Calculated properties

Calculations on MgGa₂ (Imma) with DFT-r2SCAN yield a net spin moment of 0.00 μB per atom.
Calculations on half-Heusler MgAgSb with DFT-PBEsol yield a λ_ep⟨(ħω)²⟩ of 34 meV² and an electron-phonon-coupling-weighted log-average phonon energy of 9.1 meV.